Calculated properties

Task: estimate the harmonic transition-state theory on RPBE//rev-vdW-DF2 result for the elementary step *H₂O → *OH + *H on Ru(0001) in the presence of 1.9 adsorbed MeCp per nm² (1.59 nm² cell).
Answer: log10 of the forward rate constant in s⁻¹ (200 °C) 6.5, log10 of the forward rate constant in s⁻¹ (300 °C) 7.6, log10 of the forward rate constant in s⁻¹ (400 °C) 8.3 and log10 of the backward rate constant in s⁻¹ (300 °C, per site at unit coverages) 3.6

Q: What does harmonic transition-state theory on RPBE//rev-vdW-DF2 give for the decomposition of chemisorbed or physisorbed CH₃F to surface-bound CH₃ and F on Co/Si-terminated CoSi₂(110)?
A: The log10 of the forward rate constant in s⁻¹ (200 °C) is 2.7, the log10 of the forward rate constant in s⁻¹ (300 °C) is 4.4, the log10 of the forward rate constant in s⁻¹ (400 °C) is 5.7, the log10 of the backward rate constant in s⁻¹ (300 °C, per site at unit coverages) is -9.0 and the log10 of the reaction probability per collision from the gas (300 °C) is -10.9.